First-principles data

According to PBE0-D3(BJ), gaseous [GaH2I]2 has a total dipole moment of 0.16 D, a HOMO eigenvalue of -7.72 eV, a theoretical ε_LUMO − ε_HOMO of 6.19 eV, an E_ZPVE of 79.5 kJ mol⁻¹, a standard molar entropy at 298 K of 406 J/(mol K) and a harmonic wavenumber of the most intense infrared absorption of 687 cm-1. According to ωB97X-D3(BJ), gaseous MoH(OSiH2OSiH2OH)Cp2 has a magnitude of the dipole moment of 6.97 D. At the scalar-relativistic r2SCAN level, an isolated pair of neutral Ga and Pb atoms (lowest electronic state found, positive if the Pb end is positive) shows a dipole moment with the atoms 0.8 Å apart of -3.16 D, a dipole moment with the atoms 0.9 Å apart of -1.03 D, a dipole moment with the atoms 1 Å apart of -0.43 D, a dipole moment with the atoms 1.1 Å apart of 0.05 D, a dipole moment with the atoms 1.2 Å apart of 0.26 D and a dipole moment with the atoms 1.3 Å apart of 0.30 D. At the ωB97X-D3(BJ) level, gaseous BCl2SiH3 shows a magnitude of the dipole moment of 0.51 D. At the PBE0-D3(BJ) level, gaseous Cu(hfac)(CNMe) (CNMe: methyl isocyanide, hfac: hexafluoroacetylacetonato) shows a total dipole moment of 8.30 D, a HOMO eigenvalue of -6.79 eV, a theoretical ε_LUMO − ε_HOMO of 4.77 eV, an E_ZPVE of 300.9 kJ mol⁻¹, a standard molar entropy at 298 K of 591 J/(mol K) and a harmonic wavenumber of the most intense infrared absorption of 2314 cm-1. At the scalar-relativistic r2SCAN level, an isolated neutral Ar–Zr atom pair (μ < 0 if Zr is δ−, lowest-energy electronic solution found) shows a dipole moment with the atoms 2 Å apart of -1.81 D, a dipole moment with the atoms 2.2 Å apart of -2.17 D, a dipole moment with the atoms 2.4 Å apart of -2.02 D, a dipole moment with the atoms 2.6 Å apart of -1.79 D, a dipole moment with the atoms 2.8 Å apart of -1.50 D and a dipole moment with the atoms 3 Å apart of -1.20 D. At the PBE0-D3(BJ) level, gaseous SbMe2(NMe2) shows a total dipole moment of 0.79 D, a HOMO eigenvalue of -6.00 eV, a theoretical ε_LUMO − ε_HOMO of 5.72 eV, an E_ZPVE of 403.8 kJ mol⁻¹, a standard molar entropy at 298 K of 421 J/(mol K) and a harmonic wavenumber of the most intense infrared absorption of 2947 cm-1. According to rev-vdW-DF2, gaseous AlC3Cl2H9OSi, the monomer of Al2(OSiMe3)2Cl4 (from the crystal with space group P21/c, 2 formula units per primitive cell) has a dipole moment magnitude of 1.96 D. According to PBE0-D3(BJ), gaseous [GaH2Me]2 has a total dipole moment of 0.01 D, a HOMO eigenvalue of -8.06 eV, a theoretical ε_LUMO − ε_HOMO of 7.45 eV, an E_ZPVE of 267.0 kJ mol⁻¹, a standard molar entropy at 298 K of 384 J/(mol K) and a harmonic wavenumber of the most intense infrared absorption of 1318 cm-1. At the scalar-relativistic r2SCAN level, an isolated pair of neutral K and Zr atoms (lowest electronic state found, positive if the Zr end is positive) shows a dipole moment with the atoms 0.6 Å apart of 0.71 D, a dipole moment with the atoms 0.7 Å apart of 2.29 D, a dipole moment with the atoms 0.8 Å apart of 1.13 D, a dipole moment with the atoms 0.9 Å apart of 1.58 D, a dipole moment with the atoms 1 Å apart of 1.00 D and a dipole moment with the atoms 1.1 Å apart of 0.20 D. At the ωB97M-V without VV10//ωB97X-D3(BJ) level, gaseous As(SH)2 (name: bis(sulfanyl)arsenic) shows a permanent electric dipole moment of 1.60 D. According to scalar-relativistic r2SCAN, an isolated neutral Br–Ir atom pair (μ < 0 if Ir is δ−, lowest-energy electronic solution found) has a dipole moment with the atoms 0.35 Å apart of -3.21 D, a dipole moment with the atoms 0.4 Å apart of -1.95 D, a dipole moment with the atoms 0.45 Å apart of -2.01 D, a dipole moment with the atoms 0.5 Å apart of -3.48 D, a dipole moment with the atoms 0.6 Å apart of -2.54 D and a dipole moment with the atoms 0.7 Å apart of -2.07 D. At the scalar-relativistic r2SCAN level, an isolated neutral He–Y atom pair (μ < 0 if Y is δ−, lowest-energy electronic solution found) shows a dipole moment with the atoms 2.2 Å apart of -1.35 D, a dipole moment with the atoms 2.4 Å apart of -1.28 D, a dipole moment with the atoms 2.6 Å apart of -1.13 D, a dipole moment with the atoms 2.8 Å apart of -0.95 D, a dipole moment with the atoms 3 Å apart of -0.76 D and a dipole moment with the atoms 3.25 Å apart of -0.56 D. According to ωB97M-V without VV10//ωB97X-D3(BJ), gaseous InBrI (name: bromoiodoindium) has a permanent electric dipole moment of 2.09 D. According to ωB97M-V without VV10//ωB97X-D3(BJ), gaseous YF3 (name: yttrium trifluoride) has a permanent electric dipole moment of 0.00 D. At the ωB97M-V without VV10//ωB97X-D3(BJ) level, gaseous In(CH2Ph)Cl2 (name: (benzyl)dichloroindium) shows a permanent electric dipole moment of 3.63 D. According to ωB97X-D3(BJ), gaseous RhH(CH2CHCH2)(NH2)(CO) has a magnitude of the dipole moment of 1.80 D. At the scalar-relativistic r2SCAN level, an isolated neutral C–Si atom pair (μ < 0 if Si is δ−, lowest-energy electronic solution found) shows a dipole moment with the atoms 0.3 Å apart of -1.21 D, a dipole moment with the atoms 0.35 Å apart of -0.93 D, a dipole moment with the atoms 0.4 Å apart of -0.78 D, a dipole moment with the atoms 0.45 Å apart of -0.67 D, a dipole moment with the atoms 0.5 Å apart of -0.53 D and a dipole moment with the atoms 0.6 Å apart of -0.14 D. At the rev-vdW-DF2 level, gaseous Zr(C14H25N2)2(NMe2)2 (C14H25N2 has SMILES CC(=NC1CCCCC1)[N-]C1CCCCC1) (from the crystal with space group P21/c, 4 formula units per primitive cell) shows a dipole moment magnitude of 2.23 D and a mean bond length ⟨d(Zr–N)⟩ of 2.234 Å. According to PBE0-D3(BJ), gaseous CH3CH2CHCH2 has a dipole moment (magnitude) of 0.52 D, an energy of the highest occupied molecular orbital (HOMO) of -7.34 eV, a theoretical HOMO–LUMO separation of 7.23 eV, a zero-point energy, E_ZPE of 285.4 kJ mol⁻¹ and a standard molar entropy at 298 K of 292 J/(mol K). According to PBE0-D3(BJ), gaseous GeCl2(py) (py: pyridine) has a total dipole moment of 7.77 D, a HOMO eigenvalue of -6.88 eV, a theoretical ε_LUMO − ε_HOMO of 4.63 eV, an E_ZPVE of 245.7 kJ mol⁻¹, a standard molar entropy at 298 K of 417 J/(mol K) and a harmonic wavenumber of the most intense infrared absorption of 335 cm-1. At the scalar-relativistic r2SCAN level, an isolated pair of neutral F and S atoms (lowest electronic state found, positive if the S end is positive) shows a dipole moment with the atoms 0.35 Å apart of 1.38 D, a dipole moment with the atoms 0.4 Å apart of 1.31 D, a dipole moment with the atoms 0.45 Å apart of 0.76 D, a dipole moment with the atoms 0.5 Å apart of -1.25 D, a dipole moment with the atoms 0.6 Å apart of -3.04 D and a dipole moment with the atoms 0.7 Å apart of -3.80 D. According to PBE0-D3(BJ), gaseous Ga(iPr)3 has a total dipole moment of 0.34 D, a HOMO eigenvalue of -6.44 eV, a theoretical ε_LUMO − ε_HOMO of 5.68 eV, an E_ZPVE of 730.8 kJ mol⁻¹, a standard molar entropy at 298 K of 516 J/(mol K) and a harmonic wavenumber of the most intense infrared absorption of 3010 cm-1. At the scalar-relativistic r2SCAN level, an isolated neutral V–Cr atom pair (μ < 0 if Cr is δ−, lowest-energy electronic solution found) shows a dipole moment with the atoms 1.8 Å apart of -0.17 D.